Computed values

We ran a mean-field microkinetic model on rev-vdW-DF2 (worse than guessing on published processes) on two-step (AB) thermal ALD of Rh on single-crystal Rh(100), A = Rh(CH2CHCH2)(CO)2, B = H2 (doses: 10 Pa for 2 s then 100 Pa for 10 s, with 5 s purges) (remark: this model missed its lab check; the model has no sink for the precursor's carbon, so any that stays limits growth; saturation is unsure, as dense layers rebuild the surface; rests on which adsorbates are assumed to crowd each other; the precursor may go on decomposing, so the real window may end far lower; the film may be impure) and found that its onset temperature of the ALD window in a scan from 50 to 400 °C is 100 °C. We ran a mean-field microkinetic model on rev-vdW-DF2 (worse than guessing on published processes) on thermal ALD of Mo on Mo(111) using bis(ethylbenzene)molybdenum followed by O3 (doses: 10 Pa for 2 s then 100 Pa for 10 s, with 5 s purges, PhEt: ethylbenzene) (remark: this model missed its lab check; the growth of metal is probably false, as such processes give oxides; the precursor already loosens a ligand as it lands; the model has no sink for the precursor's carbon, so any that stays limits growth; saturation is unsure, as dense layers rebuild the surface; rests on which adsorbates are assumed to crowd each other; the precursor may go on decomposing, so the real window may end far lower; the film may be impure; by-products leave only because the model's crowding weakens their binding; near this end, growth that counts as self-limited may still rise with the dose) and found that its onset temperature of the ALD window in a scan from 50 to 400 °C is 350 °C. We ran a mean-field microkinetic model on rev-vdW-DF2 (worse than guessing on published processes) on Ir-on-Ir(211) thermal ALD with an Ir(EtCp)(1,5-cyclooctadiene) half-cycle followed by the O3 half-cycle (doses: 10 Pa for 2 s then 100 Pa for 10 s, with 5 s purges, cod: 1,5-cyclooctadiene) (remark: this model missed its lab check; every site acts as a step edge in the model; the precursor already loosens a ligand as it lands; the model has no sink for the precursor's carbon, so any that stays limits growth; crowding rests on a rough rule; saturation is unsure, as dense layers rebuild the surface; rests on which adsorbates are assumed to crowd each other; the precursor may go on decomposing, so the real window may end far lower; the film may be impure; near this end, the outcome rests on a by-product's vapour pressure, which is very unsure) and found that its onset temperature of the ALD window in a scan from 50 to 400 °C is 350 °C. When the Co(Me-amd)2 + HCOOH thermal ALD process for Co on Co(0001) (doses: 10 Pa for 2 s then 100 Pa for 10 s, with 5 s purges, Me-amd: N,N'-dimethylacetamidinate) is calculated with a mean-field microkinetic model on optB88-vdW//rev-vdW-DF2 (worse than guessing on published processes) (remark: this model missed its lab check; the model has no sink for the precursor's carbon, so any that stays limits growth; saturation is unsure, as dense layers rebuild the surface), the onset temperature of the ALD window in a scan from 50 to 400 °C is 350 °C.